Computed values

Q: What does r²SCAN+rVV10 give for MgLaKCl6 (P3)?
A: The magnetic moment is 0.00 Bohr magnetons per atom.

Q: What does r²SCAN+D4 give for UCu2O2Cl4 (I4/m)?
A: The magnetic moment is 0.00 Bohr magnetons per atom.

Task: estimate the r²SCAN result for MgHoSiH (P4/nmm).
Answer: ΔE_f -0.57 eV atom⁻¹

Q: What does r²SCAN give for In2Mg3N (R-3m)?
A: The average volume per atom is 18.8 Å3/atom.